First-principles data

## InPb2SbO6 (R3)
DFT-HSE06 results
calculated smallest direct gap: 3.90 eV

## Ga2ZnTe4 (I-42m)
r2SCAN+rVV10 results
calculated smallest direct gap: 0.95 eV
experiment: Ga2ZnTe4 (defect chalcopyrite, I-4): band gap = 1.35 eV (298 K, structure assignment uncertain)